According to PBE, the (100) surface plane of YRu₂Si₂ [I4/mmm] (film thickness 8.3 Å) has a work function φ of 4.40 eV.